{"compound": "monoclinic HfO2", "space_group": "P21/c", "system": "W on Hf's site next to a vacancy of O, on the O site with 4 Hf neighbours at a mean 2.20 Å, net spin 2 μB at charge +2 and 1 μB at charge +1, in a metastable form at charge +2", "method": "HSE", "remark": "the host also self-traps holes; such barriers missed their lab check, and real ones can be far lower", "classical barrier for hole capture at charge state +1 (configuration-coordinate diagram) [eV]": 1.14, "non-radiative hole-capture barrier by Marcus theory, starting from charge state +1 [eV]": 0.91}